DFT results

* rutile GeO2 (P42/mnm), S on O's site: r2SCAN with HSE06 band edges (remark: further charges may be stable) unpaired electrons (charge +1) 1, unpaired electrons (charge 0) 0.00
* 4H-SiC (P63mc), C on Si's site next to Cl on C's site: HSE06 (remark: C_Si–Cl_C(-1) can rearrange into a lower defect; C_Si–Cl_C can rearrange into a lower defect) binding energy (positive if they attract) (Fermi level at the conduction band's bottom) 2.43 eV